Q: What does DFT (LDA) give for NbS2Cl2 in C2/m?
A: The calculated min. direct gap is 1.267 eV.

Q: What does hybrid DFT (HSE06) give for the (11-20) face of AlInP₂ in R3m (6.0-Å-thick slab)?
A: The calculated min. direct gap is 1.369 eV.
In the lab, Al0.5In0.5P (alloy, F-43m) shows a smallest direct gap of 2.61 eV (film, 6e+17 carriers per cm³, p-type cladding layer in laser structure, photoreflectance).